With DFT-r2SCAN, we obtain for Cu2GeCl6 in R-3 (remark: doubtful: it includes the strain energy of another functional's geometry) a ΔEf of -0.77 eV/atom.